{"compound": "HfMo3N4", "space_group": "P-3m1, #164", "system": "-3% biaxial strain in the (0001) plane", "method": "r2SCAN", "electronic DOS in a window of about ±0.2 eV centered on the Fermi energy [states/eV per atom]": 0.336, "elastic strain energy [meV/atom]": 37.19, "mean in-plane normal stress in the tension-positive convention [GPa]": -20.40}
{"compound": "CSi3", "space_group": "P3m1", "system": "+1% uniaxial strain along [0001], other dimensions held", "method": "PBEsol", "electronic DOS in a window of about ±0.2 eV centered on the Fermi energy [states/eV per atom]": 0.254, "Fermi velocity averaged over the Fermi surface [10⁵ m/s]": 5.749, "elastic strain energy [meV/atom]": 1.452, "applied uniaxial stress (σ > 0 for tension) [GPa]": 3.008}
{"compound": "LiCu2P2", "space_group": "I4/mmm, #139", "system": "+2.4% uniaxial strain along [001]", "method": "PBEsol", "electronic DOS in a window of about ±0.2 eV centered on the Fermi energy [states/eV per atom]": 0.193}
{"compound": "Li2AgAl", "space_group": "F-43m, #216", "method": "PBE", "electronic DOS in a window of about ±0.2 eV centered on the Fermi energy [states/eV per atom]": 0.328, "Fermi velocity averaged over the Fermi surface [10⁵ m/s]": 9.873, "free-carrier plasma energy averaged over all directions [eV]": 7.491, "ρ0λ averaged over transport directions [10⁻¹⁶ Ω m²]": 9.023}
{"compound": "gold dioxide (AuO2)", "space_group": "Cmcm, #63", "method": "PBE+D3(BJ)", "electronic DOS in a window of about ±0.2 eV centered on the Fermi energy [states/eV per atom]": 0.775}
{"compound": "Pd3Ag3Sn2", "space_group": "Pm", "method": "PBEsol", "electronic DOS in a window of about ±0.2 eV centered on the Fermi energy [states/eV per atom]": 0.453}
{"compound": "GeZrCSn", "space_group": "R3m, #160", "method": "r2SCAN", "electronic DOS in a window of about ±0.2 eV centered on the Fermi energy [states/eV per atom]": 0.355, "Fermi velocity averaged over the Fermi surface [10⁵ m/s]": 7.059}
{"compound": "AgIn", "space_group": "C2/m, #12", "system": "+1.5% biaxial strain in the (001) plane", "method": "LDA (VWN)", "electronic DOS in a window of about ±0.2 eV centered on the Fermi energy [states/eV per atom]": 0.323, "Fermi velocity averaged over the Fermi surface [10⁵ m/s]": 11.89}
{"compound": "BaNi2As2", "space_group": "C2/m, #12", "system": "+1% biaxial strain in the (001) plane", "method": "PBE", "electronic DOS in a window of about ±0.2 eV centered on the Fermi energy [states/eV per atom]": 0.759, "elastic strain energy [meV/atom]": 1.301, "mean in-plane normal stress in the tension-positive convention [GPa]": 1.088}
{"compound": "LaAgZn", "space_group": "P-6m2, #187", "system": "on the lattice of LaAgCu", "method": "r2SCAN", "electronic DOS in a window of about ±0.2 eV centered on the Fermi energy [states/eV per atom]": 0.818, "Fermi velocity averaged over the Fermi surface [10⁵ m/s]": 4.144}
{"compound": "TaGe2", "space_group": "P6222", "method": "PW91", "electronic DOS in a window of about ±0.2 eV centered on the Fermi energy [states/eV per atom]": 0.383}
{"compound": "zirconium(IV) selenide (ZrSe2)", "space_group": "Fm-3m, #225", "method": "PBEsol", "remark": "doubtful", "electronic DOS in a window of about ±0.2 eV centered on the Fermi energy [states/eV per atom]": 0.521}
{"compound": "W2NbCN2", "space_group": "Pm", "method": "rVV10", "electronic DOS in a window of about ±0.2 eV centered on the Fermi energy [states/eV per atom]": 0.363}
{"compound": "TiSi", "space_group": "Cmmm", "system": "+2.4% biaxial strain in the (100) plane, other dimensions held", "method": "PBEsol", "electronic DOS in a window of about ±0.2 eV centered on the Fermi energy [states/eV per atom]": 0.595, "elastic strain energy [meV/atom]": 14.48, "mean in-plane normal stress in the tension-positive convention [GPa]": 6.731}
{"compound": "ReW2S3Se3", "system": "freestanding sheet", "method": "PBE", "electronic DOS in a window of about ±0.2 eV centered on the Fermi energy [states/eV per atom]": 0.703}
{"compound": "hcp Al", "space_group": "P63/mmc", "method": "r2SCAN", "electronic DOS in a window of about ±0.2 eV centered on the Fermi energy [states/eV per atom]": 0.386, "Fermi velocity averaged over the Fermi surface [10⁵ m/s]": 15.20, "GH [GPa]": 31.52, "polycrystalline Young's modulus (Hill) [GPa]": 84.62, "elastic stiffness c11 [GPa]": 150.2, "elastic stiffness c12 [GPa]": 69.78, "experiment": "Al (Fm-3m): shear modulus 25 GPa (approximate); Al (fcc, Fm-3m): Young's modulus 70 GPa"}
{"compound": "cupric selenide (CuSe)", "space_group": "F-43m, #216", "method": "WC", "electronic DOS in a window of about ±0.2 eV centered on the Fermi energy [states/eV per atom]": 0.778, "Fermi velocity averaged over the Fermi surface [10⁵ m/s]": 5.463}
{"compound": "RuPBr", "space_group": "P-6m2, #187", "system": "at 1 GPa", "method": "r2SCAN", "electronic DOS in a window of about ±0.2 eV centered on the Fermi energy [states/eV per atom]": 0.369, "spin polarization around the Fermi energy [%]": -11.12, "highest spin moment of any atom [μ_B]": 2.940}
{"compound": "TiMoN2", "space_group": "P-6m2, #187", "system": "-1.5% biaxial strain in the (0001) plane, other dimensions held", "method": "PBEsol", "electronic DOS in a window of about ±0.2 eV centered on the Fermi energy [states/eV per atom]": 0.504, "elastic strain energy [meV/atom]": 9.915, "mean in-plane normal stress in the tension-positive convention [GPa]": -10.99}
{"compound": "Ba2CdGeO5", "space_group": "Pmm2, #25", "system": "at 12 GPa", "method": "r2SCAN", "electronic DOS in a window of about ±0.2 eV centered on the Fermi energy [states/eV per atom]": 0.152}
{"compound": "HfMo", "space_group": "Pm-3m", "system": "on the lattice of TiMo", "method": "MS2", "electronic DOS in a window of about ±0.2 eV centered on the Fermi energy [states/eV per atom]": 1.432, "Fermi velocity averaged over the Fermi surface [10⁵ m/s]": 5.131}
{"compound": "ZnGeAl", "space_group": "P4mm, #99", "method": "revTPSS", "electronic DOS in a window of about ±0.2 eV centered on the Fermi energy [states/eV per atom]": 0.378, "Fermi velocity averaged over the Fermi surface [10⁵ m/s]": 10.19}
{"compound": "MoNbN", "space_group": "P3m1, #156", "method": "PBE", "electronic DOS in a window of about ±0.2 eV centered on the Fermi energy [states/eV per atom]": 0.623, "Fermi velocity averaged over the Fermi surface [10⁵ m/s]": 5.446}
{"compound": "copper monoxide (CuO)", "space_group": "P6_3mc, #186", "method": "r2SCAN", "electronic DOS in a window of about ±0.2 eV centered on the Fermi energy [states/eV per atom]": 1.121, "Fermi velocity averaged over the Fermi surface [10⁵ m/s]": 2.314}